Calculated properties

Calculations on gaseous PH2(NEt2) with PBE0-D3(BJ) yield a magnitude of the dipole moment of 1.50 D, an E(HOMO) of -6.51 eV, a calculated H-L gap of 6.28 eV, a zero-point energy (ZPE) of 413.1 kJ mol⁻¹, a S⦵(298 K) of 377 J/(mol K) and a harmonic wavenumber of the strongest infrared band of 2281 1/cm.
Calculations on the gas-phase reaction BiH2(SMe) → BiH2 + SMe with r2SCAN-D4//PBE0-D3(BJ) (remark: not checked against measurements) yield a bond dissociation enthalpy at 298 K of 201.0 kJ mol⁻¹.
With LAK on r2SCAN geometries, we obtain for a Ga atom (bonded to 4 O; 2.82 Å from the defect) at an O vacancy holding two H (charge 0; as two H on metals; the missing O was bonded to 1 In and 2 Ga; nearest metals Ga at 1.8 Å, In at 2.2 Å, Ga at 2.5 Å, Ga at 2.9 Å and Ga at 3.5 Å) in amorphous In-Ga oxide (In:Ga = 3:1) (remark: such values missed their lab check; a learned potential made the glass; the sign means little, as η is near 1) a ⁷¹Ga C_Q of -10.0 MHz.
Calculations on gaseous HfCl4(NMe3)⁻ (doublet, anion of: tetrachloro(trimethylamine)hafnium) with ωB97X-D3(BJ) yield a zero point energy (ZPE) of 3.487 eV.
Calculations on the aqueous cleavage of the Si-O bond of Si(OH)2-O in the ring Si(OH)2O(SiH2O)4 (a cluster model of SiO2) by acid hydrolysis with H3O⁺ (3 further explicit waters, etchant at 1 mol/L, associative path) with LC-ωPBE-D3(BJ)/SMD//B3LYP-D4 (remark: this method missed its lab check; probably too high, as the hydronium must stay beside the bond) yield a largest free energy barrier at 25 °C measured from the reactants or any preceding minimum of 84.2 kJ mol⁻¹ and a log10 of the pseudo-first-order Eyring rate constant per bond in s⁻¹ at 25 °C and 1 mol/L etchant of -2.0.
With scalar-relativistic MP2, we obtain for an isolated neutral Ne–La atom pair (lowest electronic state found, relative to the separate atoms) (remark: not checked against measurements) an interatomic potential at 2 Å of 2.210 eV, an interatomic potential at 2.2 Å of 1.153 eV, an interatomic potential at 2.4 Å of 0.648 eV, an interatomic potential at 2.6 Å of 0.428 eV, an interatomic potential at 2.8 Å of 0.321 eV and an interatomic potential at 3 Å of 0.259 eV.
Calculations on the reaction SiH2* → SiH* + H* (decomposition of an adsorbed fragment; the group's H moves to a surface Si atom that is two bonds from its site) bridging the two atoms of one dimer (Si and Si) on otherwise clean Si(001)-2×1 with an in-plane strain of +3.0% (2.51 nm² cell) with r2SCAN+rVV10 (remark: not checked against measurements; a bare dimer is flat rather than buckled in some state; on this stretched face a flat dimer may be lower; the path was followed in a higher electronic state) yield a reaction energy of 0.03 eV.
Calculations on an O atom (bonded to 1 In and 3 Ga; to 1 In and 2 Ga without the defect; 3.73 Å from the defect) at interstitial H (charge +1; as a hydroxyl; nearest metals Zn at 2.5 Å, In at 2.6 Å, Ga at 3.0 Å, In at 3.0 Å and In at 3.2 Å) in amorphous-phase InGaZnO4 with DFT (r2SCAN) (remark: not checked against measurements; a learned potential made the glass; includes a lasting rearrangement of the glass; without the cell's charged background, about 0.2 eV higher per unit of positive charge; with the core hole its sign may differ) yield an initial-state O 1s core-level binding energy shift relative to the O average in the defect-free film of -0.09 eV and an initial-state contribution to the O 1s binding energy shift, referenced to the same atom with no defect present of 0.07 eV.
With DFT (r2SCAN), we obtain for a single gold atom adsorbed on the Al-terminated (001) facet of P21/m-structured AuAl (ideal cut, lowest-energy termination, cell with β = 92°) (remark: not checked against measurements; its lowest form is Al vacancy plus Al adatom plus Au adatom; a lower path may exist; this ideal face wouldn't be stable in equilibrium) an attempt frequency ν_0 (Vineyard) along [010] of 1.4 THz and a size of the imaginary frequency along the reaction coordinate at the transition state, migration along [010] of 0.6 THz.
Calculations on the hydrolysis of the Si–N linkage of the Si(NH2)2-NH moiety in a ring-shaped silicon nitride model cluster, Si(NH2)2NH(SiH2NH), in water with H3O⁺ acting as the acid (3 further explicit waters, etchant at 1 mol/L, associative path) with LC-ωPBE-D3(BJ)/SMD//B3LYP-D4 (remark: this method missed its lab check; probably overstates the barrier, as another protonated group would leave first; ωB97M-V's Si-N barriers are far below those from measured etch rates) yield a largest free energy barrier at 25 °C measured from the reactants or any preceding minimum of 16.7 kJ mol⁻¹ and a log10 of the pseudo-first-order Eyring rate constant per bond in s⁻¹ at 25 °C and 1 mol/L etchant of 9.9.
With HSE06-D3//r2SCAN+rVV10, we obtain for HNMe2 adsorbed on bare MgO(100) (coverage 0.71 per nm², intact) an E_ad (negative values indicate attraction to the surface) of -0.93 eV.
With transition-state theory on HSE06-D3(BJ)//r2SCAN+rVV10, we obtain for the reaction O-H* + hexyne → O-(hexyne·H)* (hexyne = 3-hexyne) on OH-terminated amorphous HfO2 (6.7 OH nm⁻²) (1.19 nm² cell, gas at 10 Pa) (remark: r2SCAN+rVV10 missed its lab check on sticking probabilities; a lower path may exist; one patch of a glass that a learned potential made) a log10 of the net rate per site in s⁻¹ at 150 °C, ignoring competing reactions of -12.6, a log10 of the net rate per site in s⁻¹ at 250 °C, ignoring competing reactions of -10.6, a log10 of the net rate per site in s⁻¹ at 350 °C, ignoring competing reactions of -9.2 and a log10 of the net rate per site in s⁻¹ at 450 °C, ignoring competing reactions of -8.2.
Calculations on V_O–2F complex near the interface of a-Al2O3 on a-InGaZnO4 (1.6 Å into the amorphous InGaZnO4 from interface 2) with HISS (remark: one site in one model; not checked against measurements) yield a total energy gain from adding 2 free F atoms, charge state 0 throughout of 8.94 eV and a binding energy of 2 F relative to free atoms (positive = bound), with the Fermi level at the conduction band minimum of amorphous InGaZnO4 of 8.94 eV.
With LC-ωPBE-D3(BJ)/SMD//B3LYP-D4, we obtain for the oxidation of the Si–Si bond in the silicon cluster model SiH(SiH3)F-SiH3 by HO2⁻ in aqueous solution (3 further explicit waters, etchant at 1 mol/L, multistep oxidation) (remark: this method missed its lab check; the change with temperature is unreliable; rough, as its top isn't a saddle) a log10 of the pseudo-first-order Eyring rate constant per bond in s⁻¹ at 80 °C and 1 mol/L etchant of 5.5.
With ωB97X-D3(BJ), we obtain for gaseous CCl3I⁺ (doublet, in loosely held pieces, cation of: trichloroiodomethane) a shortest d(C–Cl) of 1.639 Å and a C–I distance of 3.645 Å.
With PBEsol + Boltzmann transport with a constant relaxation time, we obtain for HfNi4As2 [P4_2/mnm] (r2SCAN structure) (remark: the same calculation in r2SCAN missed its lab check on Hall coefficients for a constant mean free path) a low-field ordinary Hall constant at 295 K for a field applied along the a direction (positive if hole-like) of 1.34 ×10⁻¹⁰ m³/C, an ordinary Hall resistivity per unit field ρ_H/B at 295 K for weak B along c (negative for electron-like conduction) of 2.63 ×10⁻¹⁰ m³/C and an orientationally averaged weak-field ordinary Hall coefficient at 295 K of 1.77 ×10⁻¹⁰ m³/C.